Calculated properties

amorphous SiO2 of ordinary density, built by bond switching, one H2O molecule, at one cell's bottleneck, in a ring of 7 Si and 7 O atoms, centred 2.37 Å from the nearest atom of the undisturbed glass, closest contact H to O 1.72 Å by rev-vdW-DF2 on r²SCAN+rVV10 geometries (remark: not checked against measurements; the glass is a bond-switching model) → barrier to permeation (highest point of the easiest path through the glass, relative to the free gas) 0.22 eV, barrier to diffusion (highest point of the easiest path through the glass, relative to the lowest site) 0.70 eV
porous organosilicate glass (SiCOH) with a CH3:Si ratio of 2:3 (Si<sub>27</sub>C<sub>18</sub>O<sub>45</sub>H<sub>54</sub> model), one HCl molecule, at the limiting aperture of a single model cell, centered 3.03 Å from the closest atom of the undeformed glass, with a nearest contact of 2.36 Å from diffusant H to network H by r²SCAN+rVV10 (remark: not checked against measurements; the glass is a bond-switching model; the gas only turns or shifts at the saddle; the top is approximate, as no saddle converged) → barrier to permeation (highest point of the easiest path through the glass, relative to the free gas) -0.22 eV, barrier to diffusion (highest point of the easiest path through the glass, relative to the lowest site) 0.20 eV, zero-point correction to the barrier to permeation 0.02 eV
B/P co-doped amorphous silica (3 B and 2 P per 14 Si, Si<sub>28</sub>B<sub>6</sub>P<sub>4</sub>O<sub>75</sub> supercell), one NO molecule, at one cell's bottleneck, in a ring of 7 Si, 1 B, 3 P and 11 O atoms, centred 2.27 Å from the nearest atom of the undisturbed glass, closest contact O to O 2.57 Å by r²SCAN+rVV10 (remark: not checked against measurements; the glass is a bond-switching model; the search can miss sites where the gas takes an electron or reacts) → barrier to permeation (highest point of the easiest path through the glass, relative to the free gas) 0.25 eV, barrier to diffusion (highest point of the easiest path through the glass, relative to the lowest site) 0.62 eV, zero-point correction to the barrier to permeation 0.04 eV
H-free a-SiO_xC_y with 9 at.% C (cell composition Si<sub>42</sub>C<sub>10</sub>O<sub>64</sub>), one CH4 molecule, at one supercell's bottleneck, ringed by 8 Si, 2 C and 6 O atoms and centred 1.42 Å from the nearest atom of the empty host, with a closest H–O contact of 2.03 Å by rev-vdW-DF2 on r²SCAN+rVV10 geometries (remark: not checked against measurements; the glass is a bond-switching model) → barrier to permeation (highest point of the easiest path through the glass, relative to the free gas) 4.50 eV, barrier to diffusion (highest point of the easiest path through the glass, relative to the lowest site) 4.87 eV
sp²-bonded amorphous BN, one He atom, bottleneck geometry for a single cell: centre to nearest atom of the empty glass 1.81 Å, ring composition 6 B and 6 N, shortest guest–glass separation He···N 2.02 Å by rev-vdW-DF2 on r²SCAN+rVV10 geometries (remark: not checked against measurements; the glass is a bond-switching model) → barrier to permeation (highest point of the easiest path through the glass, relative to the free gas) 1.65 eV, barrier to diffusion (highest point of the easiest path through the glass, relative to the lowest site) 1.71 eV
amorphous Si<sub>40</sub>O<sub>70</sub> cell representing SiOₓ at x = 1.75, one H2O molecule, bottleneck geometry for a single cell: centre to nearest atom of the empty glass 1.97 Å, ring composition 7 Si and 5 O, shortest guest–glass separation H···O 2.16 Å by PBE0-D3(BJ) on r²SCAN+rVV10 geometries (remark: not checked against measurements; the glass is a bond-switching model) → barrier to permeation (highest point of the easiest path through the glass, relative to the free gas) 0.67 eV, barrier to diffusion (highest point of the easiest path through the glass, relative to the lowest site) 1.25 eV
a-Si:H (10% H, H<sub>12</sub>Si<sub>108</sub> cell), one CO molecule, bottleneck of a single cell, Si11 ring, center 1.27 Å from nearest unperturbed host atom, min. contact C–H 2.22 Å by PBE0-D3(BJ) on r²SCAN+rVV10 geometries (remark: not checked against measurements; a learned potential made the glass; for the intact gas, which may also react with the glass; the gas is partly an ion, which semilocal DFT favours) → barrier to permeation (highest point of the easiest path through the glass, relative to the free gas) 2.14 eV, barrier to diffusion (highest point of the easiest path through the glass, relative to the lowest site) 1.99 eV
methylated silica glass (SiCOH) with three Si atoms per methyl group (simulation cell Si<sub>30</sub>C<sub>10</sub>O<sub>55</sub>H<sub>30</sub>), one NH3 molecule, bottleneck geometry for a single cell: centre to nearest atom of the empty glass 0.9 Å, ring composition 10 Si and 10 O, shortest guest–glass separation H···O 2.10 Å by rev-vdW-DF2 on r²SCAN+rVV10 geometries (remark: not checked against measurements; the glass is a bond-switching model; a lower path may be missing) → barrier to permeation (highest point of the easiest path through the glass, relative to the free gas) 0.40 eV, barrier to diffusion (highest point of the easiest path through the glass, relative to the lowest site) 0.81 eV
Al<sub>3</sub>O<sub>3</sub>N in non-crystalline form, one He atom, at one supercell's bottleneck, ringed by 4 Al, 1 N and 3 O atoms and centred 0.97 Å from the nearest atom of the empty host, with a closest He–O contact of 1.87 Å by rev-vdW-DF2 on r²SCAN+rVV10 geometries (remark: not checked against measurements; a learned potential made the glass; bonds of the glass change) → barrier to permeation (highest point of the easiest path through the glass, relative to the free gas) 2.28 eV, barrier to diffusion (highest point of the easiest path through the glass, relative to the lowest site) 1.88 eV
a-SiCN:H (21 at.% H, Si<sub>46</sub>N<sub>32</sub>C<sub>26</sub>H<sub>28</sub>), one H2 molecule, site: one cell's bottleneck, ring: 6 Si, 4 C, 2 N, center to nearest atom of undisturbed glass: 1.34 Å, shortest contact: H–H 1.66 Å by r²SCAN+rVV10 (remark: not checked against measurements; the glass is a bond-switching model; for the intact gas, which may also react with the glass) → barrier to permeation (highest point of the easiest path through the glass, relative to the free gas) 1.67 eV, barrier to diffusion (highest point of the easiest path through the glass, relative to the lowest site) 1.83 eV, zero-point correction to the barrier to permeation 0.18 eV
H-containing amorphous SiOCN (11 at.% H, simulated as Si<sub>40</sub>O<sub>40</sub>N<sub>18</sub>C<sub>10</sub>H<sub>14</sub>), one CH4 molecule, at one cell's bottleneck, in a ring of 8 Si, 1 C, 2 N and 5 O atoms, centred 2.04 Å from the nearest atom of the undisturbed glass, closest contact H to H 1.89 Å by r²SCAN on r²SCAN+rVV10 geometries (remark: not checked against measurements; the glass is a bond-switching model) → barrier to permeation (highest point of the easiest path through the glass, relative to the free gas) 0.82 eV, barrier to diffusion (highest point of the easiest path through the glass, relative to the lowest site) 0.88 eV
hydrogenated amorphous carbon (a-C:H) with 36% H (modelled as C96H54), one triplet O2 molecule, at one cell's bottleneck, centred 1.8 Å from the nearest atom of the undisturbed glass, closest contact O to H 1.86 Å by PBE0-D3(BJ) on r²SCAN+rVV10 geometries (remark: not checked against measurements; the glass is a bond-switching model; the search can miss sites where the gas takes an electron or reacts; another electronic state may be lower; a lower path may be missing) → barrier to permeation (highest point of the easiest path through the glass, relative to the free gas) 1.00 eV, barrier to diffusion (highest point of the easiest path through the glass, relative to the lowest site) 1.18 eV
amorphous organosilica (SiCOH) with a quarter of its siloxane linkages replaced by Si-CH<sub>2</sub>-Si (represented by Si<sub>32</sub>C<sub>16</sub>O<sub>48</sub>H<sub>32</sub>), one He atom, bottleneck geometry for a single cell: centre to nearest atom of the empty glass 2.46 Å, ring composition 7 Si and 7 O, shortest guest–glass separation He···O 2.52 Å by rev-vdW-DF2 on r²SCAN+rVV10 geometries (remark: not checked against measurements; the glass is a bond-switching model) → barrier to permeation (highest point of the easiest path through the glass, relative to the free gas) 0.10 eV, barrier to diffusion (highest point of the easiest path through the glass, relative to the lowest site) 0.15 eV
InGaZnO<sub>4</sub> in non-crystalline form, one He atom, at one supercell's bottleneck, ringed by 3 Ga, 1 Zn and 4 O atoms and centred 1.67 Å from the nearest atom of the empty host, with a closest He–O contact of 2.05 Å by rev-vdW-DF2 on r²SCAN+rVV10 geometries (remark: not checked against measurements; a learned potential made the glass) → barrier to permeation (highest point of the easiest path through the glass, relative to the free gas) 1.47 eV, barrier to diffusion (highest point of the easiest path through the glass, relative to the lowest site) 0.96 eV
Al<sub>2</sub>O<sub>3</sub> in non-crystalline form, one Ar atom, passing through the bottleneck of one cell (ring of 6 Al and 6 O), centred 1.42 Å from the nearest atom of the undeformed glass, tightest contact Ar to Al at 2.45 Å by r²SCAN+rVV10 (remark: not checked against measurements; a learned potential made the glass; bonds of the glass change) → barrier to permeation (highest point of the easiest path through the glass, relative to the free gas) 4.54 eV, zero-point correction to the barrier to permeation 0.03 eV
glassy phosphosilicate network of composition Si<sub>32</sub>P<sub>4</sub>O<sub>74</sub> with 0.125 P atoms per Si, one HCl molecule, bottleneck geometry for a single cell: centre to nearest atom of the empty glass 2.17 Å, ring composition 8 Si and 8 O, shortest guest–glass separation H···O 2.29 Å by r²SCAN+rVV10 (remark: not checked against measurements; the glass is a bond-switching model; for the intact gas, which may also react with the glass) → barrier to permeation (highest point of the easiest path through the glass, relative to the free gas) 1.08 eV, barrier to diffusion (highest point of the easiest path through the glass, relative to the lowest site) 1.56 eV, zero-point correction to the barrier to permeation 0.06 eV